Relaxed structures from a DFT study of an O vacancy near the interface of orthorhombic Hf0.5Zr0.5O2(100) on amorphous Al2O3

They can include metastable forms and reference structures, such as a clean host or a free molecule. Learned potentials proposed many of the starting structures, and made any amorphous part.

A periodic cell (Al54Hf25O180Zr25, charge +1, net moment 1 μB), relaxed in r2SCAN:
284
Lattice="11.3069 0 0 0.0483 11.343 0 0 0 24.4208" pbc="T T T"
O 7.106 3.95 0.026
O 6.189 1.591 0.076
O 8.61 6.113 0.147
O 3.602 8.189 0.13
O 7.506 8.693 0.12
O 4.472 10.779 0.111
O 1.376 3.407 0.154
O 4.686 4.473 0.22
O 10.07 10.076 0.376
O 9 2.176 0.511
O 11.12 6.434 0.518
O 1.805 10.978 0.548
Zr 6.413 11.092 0.924
Zr 4.132 6.375 1.048
Zr 1.908 1.651 1.124
Zr 8.867 4.247 1.132
Zr 11.091 8.306 1.223
Hf 1.067 5.056 1.411
Hf 9.855 0.613 1.513
Hf 5.545 3.036 1.452
Hf 7.533 7.198 1.489
Hf 3.241 9.732 1.476
O 3.78 1.809 1.817
O 8.154 10.94 1.963
O 10.649 4.029 2.089
O 1.523 8.629 2.099
O 5.924 6.13 2.217
O 9.422 7.91 2.404
O 0.392 1.118 2.461
O 2.787 5.621 2.525
O 5.072 10.212 2.503
O 7.32 3.394 2.551
O 6.067 1.212 2.695
O 3.852 7.986 2.743
O 1.628 3.366 2.783
O 8.369 5.661 2.788
O 10.549 10.232 2.829
O 0.372 6.436 3.092
O 7.071 8.521 3.104
O 9.41 1.723 3.231
O 4.88 3.912 3.224
O 2.635 10.936 3.186
Zr 4.349 0.65 3.73
Zr 8.758 9.64 3.689
Zr 11.145 2.868 3.787
Zr 2.113 7.424 3.798
Zr 6.598 5.118 3.862
Hf 0.74 10.864 3.995
Hf 7.563 1.834 4.06
Hf 3.071 4.074 4.101
Hf 9.876 6.37 4.062
Hf 5.308 8.656 4.101
O 7.705 11.107 4.624
O 3.166 2.005 4.659
O 10.028 4.346 4.66
O 5.457 6.61 4.687
O 1.042 8.934 4.702
O 0.315 1.204 5.129
O 2.426 5.812 5.12
O 9.223 8.101 5.085
O 6.964 3.517 5.188
O 4.615 10.399 5.181
O 5.815 1.296 5.369
O 1.3 3.57 5.406
O 8.11 5.832 5.379
O 3.576 8.095 5.397
O 10.374 10.38 5.41
O 8.918 2.025 5.801
O 4.354 4.274 5.835
O 11.166 6.602 5.79
O 6.618 8.859 5.802
Zr 8.772 4.087 6.414
Zr 4.253 6.331 6.407
Zr 11.021 8.65 6.41
Zr 6.524 10.907 6.403
Zr 1.971 1.877 6.453
Hf 10.002 0.606 6.729
Hf 5.522 2.871 6.749
Hf 0.972 5.174 6.722
Hf 7.781 7.425 6.711
Hf 3.338 9.631 6.796
O 6.104 6.252 7.244
O 3.818 1.708 7.294
O 10.609 3.995 7.303
O 1.558 8.615 7.305
O 8.336 10.828 7.305
O 0.485 1.1 7.718
O 2.743 5.673 7.713
O 7.291 3.403 7.768
O 9.543 7.955 7.76
O 5.089 10.184 7.837
O 6.168 1.152 8.039
O 8.474 5.677 7.988
O 3.92 7.97 8.004
O 10.663 10.206 8.032
O 1.641 3.393 8.056
O 0.39 6.304 8.447
O 2.691 10.842 8.415
O 9.426 1.764 8.481
O 4.916 3.984 8.481
O 7.187 8.502 8.454
Zr 6.65 5.163 9.022
Zr 2.133 7.382 9.03
Zr 4.416 0.59 9.06
Zr 11.12 2.874 9.068
Zr 8.859 9.716 9.099
Hf 0.847 10.821 9.296
Hf 7.631 1.859 9.429
Hf 3.129 4.01 9.385
Hf 9.899 6.399 9.361
Hf 5.424 8.579 9.435
O 5.382 6.536 9.821
O 3.207 1.97 9.934
O 0.951 8.817 9.915
O 10.08 4.372 9.995
O 7.725 11.179 9.971
O 0.216 1.192 10.295
O 2.456 5.731 10.251
O 7.03 3.591 10.36
O 9.321 8.119 10.423
O 4.753 10.335 10.517
O 8.079 5.898 10.553
O 10.321 10.445 10.634
O 5.751 1.357 10.723
O 1.321 3.482 10.732
O 3.54 8.064 10.669
O 6.816 8.904 11.005
O 8.909 2.024 11.164
O 4.375 4.232 11.22
O 11.142 6.611 11.182
O 2.133 10.916 11.161
Zr 1.888 1.554 11.543
Zr 8.634 4.173 11.673
Zr 4.118 6.28 11.653
Zr 11.08 8.765 11.662
Zr 6.528 10.875 11.72
Hf 0.814 5.056 11.909
Hf 7.905 7.428 11.979
Hf 3.406 9.544 12.123
Hf 10.015 0.617 12.19
Hf 5.345 2.745 12.235
O 5.925 6.858 12.336
O 10.461 4.122 12.665
O 2.368 5.933 12.742
O 8.456 10.688 12.717
O 3.435 1.975 12.768
O 1.525 8.544 12.791
O 0.395 1.642 12.941
O 7.109 3.399 12.98
O 8.332 5.723 13.114
O 9.695 8.096 13.14
O 11.136 10.368 13.118
O 6.122 0.93 13.228
O 5.218 9.804 13.181
O 3.83 7.716 13.439
O 7.4 8.273 13.84
O 9.428 1.976 13.917
O 1.376 3.878 13.912
Al 5.641 7.813 13.898
O 2.879 10.463 13.899
Al 10.974 2.981 13.961
O 4.425 3.82 14.12
Al 2.121 7.17 14.06
Al 8.685 9.522 14.1
Al 2.904 2.913 14.19
Al 1.212 9.932 14.209
Al 7.922 2.74 14.383
O 0.325 6.377 14.465
Al 7.693 5.761 14.764
O 5.939 6.099 14.787
Al 10.2 7.371 14.756
Al 6.408 0.35 14.862
Al 4.219 9.965 15.018
Al 4.486 5.187 15.199
O 1.59 8.438 15.293
O 7.791 10.573 15.277
O 8.096 4.159 15.429
Al 0.976 4.969 15.41
O 2.768 5.829 15.356
O 10.048 9.072 15.41
O 6.987 1.839 15.517
O 5.279 8.543 15.492
O 2.365 2.116 15.559
O 10.812 3.878 15.594
O 0.781 10.995 15.643
O 8.936 6.619 15.744
O 5.067 11.338 15.814
Al 1.671 0.917 16.515
O 3.238 9.951 16.529
Al 11.023 9.984 16.602
Al 9.377 4.006 16.666
O 4.454 4.891 16.949
Al 6.122 8.16 17.002
Al 2.216 8.65 16.958
Al 8.216 10.319 16.976
Al 7.324 2.002 17.213
O 1.173 5.238 17.227
O 9.077 2.344 17.272
O 7.861 8.643 17.336
O 6.652 6.468 17.417
Al 2.931 5.667 17.479
O 9.821 10.921 17.458
Al 4.342 11.012 17.501
O 0.48 1.414 17.748
Al 8.559 6.898 17.682
O 7.303 0.308 17.77
O 3.098 7.39 17.773
O 0.724 9.183 17.82
O 2.794 0.646 17.866
Al 5.944 4.871 17.91
O 5.343 9.429 17.925
O 6.441 3.224 17.953
O 8.973 5.089 17.997
Al 10.124 1.229 18.185
O 10.335 7.158 18.258
Al 0.221 5.858 18.602
O 5.056 0.29 19.019
Al 1.644 1.095 19.181
O 3.106 5.354 19.301
Al 0.044 8.345 19.311
Al 6.889 0.102 19.482
O 1.215 7.006 19.497
Al 4.985 9.237 19.61
O 1.659 2.85 19.749
O 5.847 4.967 19.672
O 7.973 6.826 19.717
O 10.169 2.098 19.768
O 10.84 4.733 19.772
Al 3.055 7.252 19.764
O 3.208 9.216 19.84
O 4.98 7.498 19.873
Al 9.029 5.138 19.954
O 0.522 11.196 19.981
O 8.73 0.157 20.076
O 9.826 8.909 20.138
Al 3.038 3.888 20.239
O 4.433 2.841 20.305
O 8.109 3.697 20.315
Al 6.298 6.481 20.344
O 6.781 1.632 20.375
Al 0.059 3.194 20.403
Al 6.256 3.386 20.427
O 6.407 10.008 20.363
O 2.756 0.558 20.527
Al 4.439 1.089 20.451
Al 8.574 1.965 20.642
Al 10.235 10.602 20.662
Al 2.046 10.252 20.753
O 0.822 8.946 20.98
Al 8.897 7.705 21.137
O 9.307 5.996 21.562
O 3.033 7.177 21.817
O 2.505 4.294 21.937
O 5.001 0.306 21.978
O 7.739 8.717 22.049
O 0.193 2.752 22.114
O 6.414 6.27 22.081
Al 6.319 10.3 22.108
O 6.186 3.538 22.253
O 8.706 2.066 22.415
O 0.458 6.349 22.443
Al 0.268 8.11 22.41
O 2.77 10.106 22.432
O 10.291 10.563 22.415
Al 2.12 5.901 22.642
O 5.286 8.907 22.576
Al 3.58 8.56 22.815
Al 1.774 2.975 22.903
O 9.864 7.984 22.911
Al 3.638 0.143 23.111
Al 6.579 7.788 23.116
Al 7.223 2.501 23.337
Al 10.049 5.998 23.279
O 2.719 1.601 23.4
Al 10.169 2.462 23.413
Al 6.036 4.985 23.391
Al 8.845 9.581 23.404
O 7.428 10.877 23.394
O 10.032 4.22 23.772
O 0.814 8.927 23.841
Al 0.247 10.671 23.815
O 11.144 1.089 24.213
O 5.903 6.687 24.334
O 2.408 5.836 24.376

A periodic cell (Al54Hf25O180Zr25, charge +2), relaxed in r2SCAN:
284
Lattice="11.3069 0 0 0.0483 11.343 0 0 0 24.4208" pbc="T T T"
O 7.102 3.947 0.012
O 6.187 1.589 0.065
O 8.6 6.113 0.142
O 3.583 8.189 0.149
O 7.485 8.7 0.127
O 4.457 10.785 0.126
O 1.369 3.398 0.162
O 4.681 4.47 0.215
O 10.057 10.07 0.37
O 9.011 2.184 0.52
O 11.115 6.428 0.53
O 1.797 10.974 0.548
Zr 6.41 11.082 0.9
Zr 4.122 6.361 1.043
Zr 1.913 1.639 1.123
Zr 8.867 4.248 1.12
Zr 11.082 8.301 1.233
Hf 5.553 3.036 1.441
Hf 1.06 5.046 1.405
Hf 9.836 0.607 1.483
Hf 7.516 7.191 1.477
Hf 3.232 9.735 1.487
O 3.784 1.828 1.829
O 8.134 10.939 1.964
O 10.643 4.037 2.12
O 5.912 6.118 2.214
O 1.478 8.719 2.179
O 0.361 1.116 2.428
O 9.397 7.904 2.394
O 7.329 3.386 2.545
O 2.77 5.616 2.524
O 5.059 10.209 2.529
O 6.072 1.213 2.688
O 1.617 3.344 2.798
O 8.363 5.657 2.784
O 3.817 7.988 2.768
O 10.507 10.206 2.803
O 0.366 6.5 3.083
O 7.048 8.509 3.107
O 9.417 1.7 3.235
O 4.887 3.906 3.225
O 2.632 11.005 3.165
Zr 4.353 0.668 3.716
Zr 8.719 9.634 3.674
Zr 11.13 2.851 3.789
Zr 2.1 7.435 3.828
Zr 6.603 5.11 3.855
Hf 0.716 10.84 3.895
Hf 7.564 1.828 4.047
Hf 9.864 6.378 4.046
Hf 3.073 4.062 4.082
Hf 5.289 8.651 4.11
O 7.697 11.104 4.632
O 3.176 1.996 4.704
O 10.064 4.371 4.669
O 5.483 6.601 4.686
O 1.215 9.075 4.816
O 0.482 1.123 5.13
O 2.435 5.795 5.104
O 9.227 8.108 5.082
O 6.984 3.505 5.186
O 4.528 10.406 5.221
O 5.824 1.286 5.372
O 1.29 3.587 5.417
O 8.128 5.832 5.378
O 3.609 8.031 5.419
O 10.383 10.386 5.384
O 8.998 2.042 5.767
O 4.359 4.253 5.825
O 11.224 6.667 5.75
O 6.6 8.869 5.805
Zr 8.789 4.091 6.411
Zr 4.281 6.271 6.408
Zr 11.026 8.672 6.41
Zr 6.522 10.902 6.411
Zr 1.972 1.985 6.496
Hf 10.009 0.601 6.724
Hf 5.541 2.866 6.748
Hf 0.969 5.213 6.716
Hf 7.79 7.429 6.71
Hf 3.391 9.501 6.851
O 6.126 6.247 7.241
O 3.818 1.746 7.304
O 10.62 4.021 7.307
O 1.568 8.591 7.34
O 8.34 10.842 7.303
O 0.488 1.134 7.695
O 2.738 5.684 7.704
O 7.309 3.394 7.763
O 9.559 7.965 7.753
O 5.104 10.161 7.872
O 6.158 1.15 8.041
O 8.486 5.685 7.985
O 3.949 7.937 8.029
O 10.682 10.217 8.018
O 1.646 3.421 8.057
O 2.652 10.894 8.24
O 0.387 6.306 8.446
O 9.431 1.766 8.472
O 4.928 4.006 8.465
O 7.206 8.498 8.454
Zr 6.669 5.162 9.025
Zr 4.418 0.585 9.053
Zr 11.114 2.883 9.073
Zr 2.125 7.362 9.058
Zr 8.872 9.721 9.105
Hf 0.863 10.826 9.289
Hf 7.64 1.856 9.433
Hf 3.155 4.001 9.398
Hf 9.901 6.401 9.369
Hf 5.458 8.569 9.466
O 5.403 6.528 9.829
O 3.208 1.963 9.923
O 0.967 8.831 9.916
O 10.083 4.375 9.999
O 7.726 11.175 9.968
O 0.229 1.193 10.272
O 2.469 5.714 10.254
O 7.043 3.59 10.353
O 9.329 8.122 10.423
O 4.753 10.332 10.51
O 8.091 5.899 10.558
O 10.328 10.451 10.623
O 5.749 1.356 10.722
O 1.325 3.477 10.734
O 3.55 8.053 10.671
O 6.832 8.906 11.01
O 2.164 10.921 11.102
O 8.918 2.02 11.155
O 4.385 4.221 11.214
O 11.163 6.614 11.172
Zr 1.884 1.553 11.541
Zr 8.633 4.171 11.682
Zr 4.128 6.273 11.662
Zr 11.084 8.769 11.663
Zr 6.524 10.878 11.728
Hf 0.816 5.05 11.917
Hf 7.916 7.426 11.991
Hf 3.408 9.537 12.124
Hf 10.007 0.615 12.201
Hf 5.342 2.737 12.251
O 5.932 6.862 12.336
O 10.46 4.12 12.665
O 2.376 5.929 12.74
O 8.458 10.686 12.722
O 3.429 1.971 12.766
O 1.531 8.544 12.783
O 0.392 1.642 12.933
O 7.113 3.391 12.98
O 8.33 5.72 13.119
O 9.7 8.096 13.139
O 11.149 10.372 13.106
O 6.12 0.927 13.235
O 5.22 9.8 13.165
O 3.832 7.714 13.435
O 7.402 8.272 13.845
O 9.426 1.974 13.915
O 1.374 3.877 13.906
Al 5.641 7.812 13.9
O 2.879 10.466 13.889
Al 10.974 2.98 13.964
O 4.425 3.816 14.113
Al 2.124 7.166 14.06
Al 8.681 9.522 14.112
Al 2.901 2.911 14.19
Al 1.213 9.933 14.213
Al 7.923 2.741 14.392
O 0.328 6.374 14.456
Al 7.693 5.765 14.773
O 5.936 6.098 14.783
Al 10.207 7.372 14.758
Al 6.405 0.355 14.875
Al 4.212 9.967 15.023
Al 4.485 5.183 15.199
O 1.592 8.437 15.287
O 7.787 10.578 15.282
O 8.094 4.161 15.433
Al 0.976 4.969 15.412
O 2.768 5.824 15.35
O 10.05 9.077 15.404
O 6.979 1.847 15.525
O 5.276 8.548 15.487
O 2.357 2.117 15.557
O 10.81 3.877 15.592
O 0.778 10.997 15.642
O 8.941 6.622 15.744
O 5.058 11.341 15.815
Al 1.668 0.918 16.519
O 3.228 9.954 16.529
Al 11.018 9.989 16.604
Al 9.377 4.009 16.669
O 4.453 4.886 16.947
Al 6.118 8.16 17
Al 2.211 8.648 16.959
Al 8.208 10.322 16.985
Al 7.319 2.007 17.223
O 1.172 5.24 17.225
O 9.072 2.346 17.272
O 7.857 8.644 17.334
O 6.65 6.468 17.409
Al 2.931 5.665 17.483
O 9.814 10.924 17.46
Al 4.334 11.011 17.504
O 0.477 1.413 17.75
Al 8.557 6.9 17.685
O 7.293 0.311 17.775
O 3.096 7.388 17.77
O 0.718 9.181 17.818
O 2.792 0.649 17.87
Al 5.942 4.873 17.91
O 5.337 9.428 17.92
O 6.434 3.219 17.981
O 8.964 5.089 17.997
Al 10.121 1.231 18.184
O 10.332 7.156 18.26
Al 0.221 5.858 18.604
O 5.046 0.271 19.032
Al 1.64 1.095 19.186
O 3.102 5.354 19.302
Al 0.04 8.344 19.311
Al 6.885 0.097 19.489
O 1.214 7.008 19.499
Al 4.976 9.247 19.605
O 5.838 4.975 19.669
O 7.965 6.828 19.714
O 10.164 2.094 19.77
O 1.653 2.849 19.75
O 10.835 4.731 19.769
Al 3.053 7.255 19.762
O 3.199 9.218 19.84
Al 9.022 5.134 19.949
O 4.972 7.506 19.875
O 0.517 11.192 19.982
O 8.722 0.153 20.082
O 9.821 8.906 20.138
Al 3.034 3.886 20.237
O 4.427 2.836 20.293
O 8.103 3.693 20.311
Al 6.289 6.487 20.341
O 6.772 1.626 20.383
Al 0.054 3.193 20.401
Al 6.248 3.384 20.399
O 6.405 9.999 20.365
O 2.748 0.558 20.538
Al 4.432 1.087 20.456
Al 8.568 1.963 20.642
Al 10.229 10.599 20.659
Al 2.037 10.251 20.756
O 0.816 8.943 20.988
Al 8.888 7.702 21.13
O 9.299 5.994 21.559
O 3.029 7.177 21.826
O 2.503 4.289 21.94
O 4.995 0.303 21.984
O 0.188 2.755 22.114
O 6.405 6.275 22.079
O 7.734 8.713 22.054
Al 6.313 10.296 22.105
O 6.167 3.545 22.236
O 8.695 2.07 22.419
O 0.452 6.345 22.449
Al 0.263 8.106 22.415
O 2.756 10.103 22.441
O 10.284 10.549 22.413
Al 2.114 5.896 22.637
O 5.275 8.912 22.592
Al 3.57 8.558 22.825
Al 1.768 2.972 22.904
O 9.859 7.976 22.917
Al 3.629 0.14 23.112
Al 6.568 7.789 23.114
Al 7.195 2.505 23.306
Al 10.043 5.999 23.27
O 2.716 1.6 23.413
Al 10.165 2.461 23.407
Al 6.029 4.987 23.377
Al 8.842 9.573 23.397
O 7.423 10.875 23.392
O 10.037 4.222 23.777
Al 0.24 10.661 23.807
O 0.806 8.914 23.858
O 11.132 1.077 24.195
O 5.891 6.687 24.334
O 2.399 5.828 24.376

A periodic cell (Al54Hf25O180Zr25), relaxed in r2SCAN:
284
Lattice="11.3069 0 0 0.0483 11.343 0 0 0 24.4208" pbc="T T T"
O 7.108 3.956 0.04
O 6.192 1.589 0.088
O 3.611 8.184 0.114
O 7.515 8.691 0.118
O 4.481 10.772 0.096
O 1.381 3.412 0.153
O 4.688 4.474 0.223
O 8.617 6.115 0.155
O 10.073 10.082 0.377
O 8.983 2.171 0.496
O 11.124 6.448 0.515
O 1.81 10.983 0.535
Zr 6.414 11.095 0.95
Zr 1.904 1.656 1.13
Zr 8.864 4.247 1.147
Zr 4.138 6.382 1.053
Zr 11.095 8.321 1.23
Hf 1.069 5.065 1.416
Hf 9.869 0.615 1.542
Hf 5.533 3.032 1.462
Hf 7.545 7.207 1.504
Hf 3.25 9.728 1.464
O 3.776 1.807 1.803
O 8.164 10.948 1.967
O 10.652 4.025 2.074
O 1.545 8.593 2.068
O 5.931 6.148 2.223
O 9.438 7.912 2.415
O 0.41 1.129 2.485
O 2.792 5.63 2.526
O 5.082 10.205 2.479
O 7.309 3.396 2.556
O 6.052 1.209 2.708
O 3.867 7.986 2.727
O 1.634 3.384 2.776
O 8.37 5.661 2.794
O 10.573 10.251 2.844
O 0.375 6.4 3.098
O 7.09 8.53 3.106
O 9.399 1.742 3.225
O 4.872 3.926 3.22
O 2.639 10.911 3.16
Zr 8.8 9.651 3.711
Zr 4.33 0.63 3.752
Zr 11.158 2.876 3.79
Zr 2.12 7.419 3.789
Zr 6.59 5.118 3.866
Hf 7.555 1.829 4.068
Hf 3.067 4.083 4.116
Hf 9.884 6.361 4.076
Hf 5.325 8.647 4.091
Hf 0.797 10.872 4.075
O 3.161 2.021 4.628
O 0.964 8.868 4.65
O 7.7 11.105 4.621
O 10.006 4.332 4.658
O 5.442 6.61 4.691
O 0.22 1.233 5.131
O 2.417 5.818 5.133
O 9.217 8.087 5.09
O 4.658 10.38 5.144
O 6.947 3.515 5.187
O 5.8 1.293 5.377
O 1.298 3.551 5.401
O 8.094 5.824 5.382
O 3.554 8.121 5.38
O 10.334 10.366 5.41
O 8.873 2.013 5.819
O 4.354 4.287 5.839
O 11.141 6.57 5.809
O 6.623 8.846 5.803
Zr 1.969 1.77 6.413
Zr 8.757 4.078 6.414
Zr 4.234 6.365 6.412
Zr 11.022 8.648 6.403
Zr 6.513 10.897 6.401
Hf 9.993 0.603 6.725
Hf 5.505 2.873 6.747
Hf 0.97 5.141 6.726
Hf 7.777 7.419 6.712
Hf 3.258 9.716 6.724
O 6.09 6.254 7.25
O 3.813 1.698 7.288
O 10.589 3.984 7.305
O 1.554 8.592 7.287
O 8.324 10.819 7.309
O 0.458 1.104 7.739
O 2.742 5.657 7.718
O 7.274 3.406 7.772
O 9.533 7.952 7.764
O 5.048 10.197 7.802
O 6.165 1.147 8.043
O 8.462 5.672 7.993
O 3.908 7.961 8.003
O 10.653 10.2 8.03
O 1.616 3.396 8.075
O 2.678 10.834 8.448
O 9.409 1.761 8.485
O 4.904 3.972 8.492
O 0.386 6.295 8.452
O 7.169 8.51 8.451
Zr 4.402 0.586 9.047
Zr 6.633 5.161 9.021
Zr 2.134 7.386 9.012
Zr 11.117 2.866 9.062
Zr 8.848 9.711 9.088
Hf 0.829 10.826 9.291
Hf 7.618 1.859 9.424
Hf 3.104 4.012 9.373
Hf 9.895 6.396 9.353
Hf 5.391 8.581 9.405
O 5.373 6.538 9.827
O 3.198 1.968 9.935
O 0.943 8.817 9.909
O 10.073 4.371 10
O 7.721 11.179 9.973
O 0.198 1.189 10.316
O 2.445 5.733 10.254
O 7.015 3.588 10.369
O 9.313 8.115 10.421
O 4.747 10.331 10.51
O 8.067 5.895 10.553
O 10.311 10.44 10.632
O 5.742 1.352 10.72
O 1.316 3.478 10.741
O 3.53 8.066 10.671
O 6.8 8.9 11.004
O 8.899 2.026 11.171
O 4.366 4.235 11.228
O 11.132 6.612 11.186
O 2.123 10.913 11.177
Zr 1.89 1.553 11.542
Zr 4.111 6.279 11.649
Zr 8.633 4.174 11.667
Zr 11.075 8.762 11.651
Zr 6.527 10.869 11.708
Hf 0.81 5.058 11.903
Hf 7.894 7.429 11.968
Hf 3.401 9.546 12.117
Hf 10.019 0.62 12.176
Hf 5.348 2.746 12.217
O 5.919 6.85 12.342
O 10.461 4.124 12.669
O 2.361 5.933 12.747
O 8.454 10.688 12.709
O 3.437 1.976 12.768
O 1.518 8.543 12.794
O 0.397 1.64 12.947
O 7.104 3.404 12.982
O 8.333 5.725 13.114
O 9.689 8.096 13.137
O 11.128 10.366 13.117
O 6.124 0.928 13.22
O 5.212 9.804 13.19
O 3.825 7.715 13.445
O 7.396 8.274 13.836
O 9.429 1.976 13.918
O 1.375 3.877 13.919
Al 5.638 7.812 13.896
O 2.875 10.461 13.9
Al 10.973 2.98 13.959
O 4.421 3.82 14.129
Al 2.117 7.172 14.058
Al 8.686 9.521 14.086
Al 2.905 2.911 14.19
Al 1.207 9.93 14.2
Al 7.921 2.737 14.376
O 0.319 6.377 14.473
Al 10.19 7.367 14.748
Al 7.692 5.753 14.76
O 5.94 6.097 14.796
Al 6.408 0.344 14.85
Al 4.221 9.963 15.009
Al 4.484 5.187 15.201
O 1.587 8.438 15.295
O 7.791 10.568 15.27
O 8.099 4.152 15.429
Al 0.973 4.968 15.41
O 2.766 5.831 15.364
O 10.044 9.066 15.409
O 6.992 1.83 15.509
O 5.279 8.539 15.494
O 2.365 2.111 15.559
O 10.812 3.873 15.598
O 0.778 10.992 15.64
O 8.929 6.617 15.744
O 5.07 11.335 15.81
Al 1.664 0.914 16.512
O 3.242 9.948 16.526
Al 11.023 9.977 16.596
Al 9.377 3.996 16.669
O 4.452 4.894 16.953
Al 6.121 8.156 17.003
Al 2.217 8.651 16.956
Al 8.217 10.313 16.967
Al 7.325 1.996 17.204
O 1.171 5.237 17.228
O 9.077 2.334 17.281
O 7.86 8.639 17.335
O 6.651 6.466 17.427
Al 2.928 5.671 17.475
O 9.82 10.913 17.452
Al 4.343 11.011 17.497
O 0.474 1.406 17.749
Al 8.56 6.894 17.679
O 7.3 0.301 17.76
O 3.098 7.392 17.773
O 0.725 9.184 17.819
O 2.791 0.643 17.862
O 6.444 3.225 17.93
Al 5.942 4.868 17.914
O 5.345 9.428 17.928
O 8.983 5.087 17.997
Al 10.117 1.213 18.202
O 10.334 7.163 18.256
Al 0.218 5.861 18.6
O 5.057 0.298 19.014
Al 1.642 1.097 19.177
O 3.108 5.356 19.299
Al 0.044 8.348 19.31
Al 6.891 0.107 19.474
O 1.215 7.008 19.493
Al 4.993 9.235 19.613
O 1.664 2.853 19.744
O 5.851 4.958 19.678
O 7.979 6.822 19.721
O 10.179 2.11 19.771
O 10.846 4.74 19.778
Al 3.057 7.251 19.765
O 3.214 9.215 19.839
O 4.987 7.495 19.871
O 8.75 0.169 20.044
Al 9.034 5.142 19.961
O 0.521 11.197 19.977
O 9.826 8.912 20.138
Al 3.043 3.89 20.241
O 4.438 2.842 20.316
O 8.112 3.703 20.317
Al 6.303 6.476 20.347
Al 4.437 1.088 20.45
O 6.792 1.635 20.367
Al 0.068 3.202 20.409
O 6.414 10.016 20.361
O 2.755 0.558 20.517
Al 6.262 3.386 20.454
Al 8.583 1.974 20.641
Al 10.239 10.604 20.663
Al 2.049 10.252 20.751
O 0.822 8.948 20.977
Al 8.903 7.707 21.147
O 9.311 5.997 21.569
O 3.034 7.178 21.807
O 2.507 4.3 21.934
O 5 0.305 21.971
O 7.738 8.716 22.046
O 0.201 2.756 22.117
O 6.415 6.263 22.082
Al 6.321 10.302 22.111
O 6.206 3.526 22.273
O 8.721 2.065 22.409
O 0.462 6.354 22.441
Al 0.271 8.114 22.411
O 2.777 10.106 22.422
O 10.293 10.576 22.414
Al 2.123 5.905 22.645
O 5.291 8.901 22.562
Al 3.587 8.56 22.806
Al 1.78 2.981 22.907
O 9.865 7.993 22.902
Al 3.64 0.145 23.112
Al 6.584 7.786 23.119
Al 10.053 6 23.294
O 2.724 1.604 23.387
Al 7.259 2.493 23.376
Al 10.174 2.465 23.421
Al 6.043 4.98 23.404
Al 8.843 9.589 23.411
O 7.431 10.878 23.39
O 10.032 4.222 23.774
O 0.815 8.938 23.834
Al 0.248 10.68 23.82
O 11.147 1.098 24.228
O 5.91 6.685 24.335
O 2.413 5.839 24.375
